First-principles data

crystal & case & functional & remark & result \\
\hline
V_O in amorphous In-Ga-Zn-O (In:Ga:Zn = 2:3:1 at. ratio) & 174-atom sample no. 6, Fermi level at the conduction band minimum, against ½O2 & HSE06 (relaxed in HSE06) & a learned potential made the glass; not checked against measurements & formation energy at the most stable site (charge +2) 2.20 eV; formation energy at the most stable site (charge 0) 2.49 eV \\
H interstitial defect in amorphous InGaZnO$_4$ & 168-atom sample no. 2, Fermi level at the conduction band minimum, against ½H2 & HISS & a learned potential made the glass; not checked against measurements & formation energy at the most stable site (charge +1) -0.54 eV; formation energy at the most stable site (charge -1, counting only the hydride at -1) 0.34 eV; formation energy at the most stable site (charge -1, as a hydroxyl beside two trapped electrons) 0.33 eV \\
H at an interstitial site in amorphous In-Zn oxide (In:Zn = 5:1 at. ratio) & 174-atom sample no. 6, Fermi level at the conduction band minimum, against ½H2 & HISS & a learned potential made the glass; not checked against measurements & formation energy at the most stable site (charge +1) -1.31 eV; formation energy at the most stable site (charge -1, counting only the hydride at -1) 0.49 eV \\
O-site vacancy in 2:1 In:Ga amorphous oxide (cation atomic ratio) & 180-atom sample no. 5, Fermi level at the conduction band minimum, against ½O2 & HISS & a learned potential made the glass; not checked against measurements; corrected for the glass's own relaxation & formation energy at the most stable site (charge +2) 2.10 eV \\
V_O in amorphous In-Ga-Zn-O (In:Ga:Zn = 4:2:3 at. ratio) & 168-atom sample no. 1, Fermi level at the conduction band minimum, against ½O2 & HSE06 (relaxed in HSE06) & a learned potential made the glass; not checked against measurements; corrected for the glass's own relaxation & formation energy at the most stable site (charge +2) 1.97 eV \\
H interstitial in amorphous In-Ga-Zn-O (In:Ga:Zn = 2:1:3) & 162-atom sample no. 7, Fermi level at the conduction band minimum, against ½H2 & HSE06 (relaxed in HSE06) & a learned potential made the glass; not checked against measurements & formation energy at the most stable site (charge +1) -0.99 eV; formation energy at the most stable site (charge -1, counting only the hydride at -1) 0.57 eV \\
H at an interstitial site in amorphous Ga-Zn oxide (Ga:Zn = 2:1 at. ratio) & 168-atom sample no. 4, Fermi level at the conduction band minimum, against ½H2 & DFT-HSE06 & a learned potential made the glass; not checked against measurements & formation energy at the most stable site (charge +1) -0.51 eV; formation energy at the most stable site (charge -1, counting only the hydride at -1) 0.06 eV \\
O-site vacancy in 1:1 In:Zn amorphous oxide (cation atomic ratio) & 162-atom sample no. 6, Fermi level at the conduction band minimum, against ½O2 & DFT-r2SCAN & a learned potential made the glass; not checked against measurements; the neutral vacancy may ionise in a larger cell & formation energy at the most stable site (charge 0) 2.49 eV \\
H interstitial in amorphous In-Ga-Zn-O (In:Ga:Zn = 1:3:2) & 168-atom sample no. 7, Fermi level at the conduction band minimum, against ½H2 & HSE06 (relaxed in HSE06) & a learned potential made the glass; not checked against measurements & formation energy at the most stable site (charge +1) -0.46 eV; formation energy at the most stable site (charge -1, counting only the hydride at -1) 0.27 eV; formation energy at the most stable site (charge -1, as a hydroxyl beside two trapped electrons) -0.23 eV \\
H interstitial in amorphous In-Ga-Zn-O (In:Ga:Zn = 2:1:2) & 161-atom sample no. 6, Fermi level at the conduction band minimum, against ½H2 & HISS & a learned potential made the glass; not checked against measurements & formation energy at the most stable site (charge +1) -0.89 eV; formation energy at the most stable site (charge -1, counting only the hydride at -1) 0.66 eV; formation energy at the most stable site (charge -1, as a hydroxyl beside two trapped electrons) -0.48 eV \\
H interstitial in amorphous In-Ga-Zn-O (In:Ga:Zn = 1:3:6) & 154-atom sample no. 1, Fermi level at the conduction band minimum, against ½H2 & DD-PBE0 & a learned potential made the glass; not checked against measurements & formation energy at the most stable site (charge +1) -0.46 eV; formation energy at the most stable site (charge -1, counting only the hydride at -1) -0.64 eV; formation energy at the most stable site (charge -1, as a hydroxyl beside two trapped electrons) -0.90 eV \\
interstitial H in amorphous In-Ga oxide (In:Ga = 1:5) & 180-atom sample no. 6, Fermi level at the conduction band minimum, against ½H2 & DFT-r2SCAN & a learned potential made the glass; not checked against measurements & formation energy at the most stable site (charge +1) -1.00 eV; formation energy at the most stable site (charge -1, counting only the hydride at -1) 0.87 eV \\
interstitial H in amorphous In-Ga-Zn oxide (In:Ga:Zn = 1:4:1) & mean over samples, Fermi level at the conduction band minimum, against ½H2 & HSE06 (relaxed in HSE06) & a learned potential made the glass; not checked against measurements & formation energy at the most stable site (charge +1) -0.66 eV; formation energy at the most stable site (charge -1, counting only the hydride at -1) 0.25 eV \\
interstitial H in amorphous In2O3 & 180-atom sample no. 4, Fermi level at the conduction band minimum, against ½H2 & HISS & a learned potential made the glass; not checked against measurements & formation energy at the most stable site (charge +1) -1.47 eV; formation energy at the most stable site (charge -1, counting only the hydride at -1) 0.05 eV \\
O-site vacancy in 1:2 In:Zn amorphous oxide (cation atomic ratio) & 156-atom sample no. 6, Fermi level at the conduction band minimum, against ½O2 & DFT-r2SCAN & a learned potential made the glass; not checked against measurements & formation energy at the most stable site (charge +2) 1.87 eV; formation energy at the most stable site (charge 0) 2.97 eV \\
interstitial H in amorphous In-Ga-Zn oxide (In:Ga:Zn = 2:1:1) & 171-atom sample no. 1, Fermi level at the conduction band minimum, against ½H2 & HSE06 (relaxed in HSE06) & a learned potential made the glass; not checked against measurements & formation energy at the most stable site (charge +1) -1.05 eV; formation energy at the most stable site (charge -1, counting only the hydride at -1) 0.72 eV \\